r2SCAN+rVV10 gives rhombohedral As3 Cd4 K1 (space group R-3m) a formation enthalpy of -0.34 eV/atom.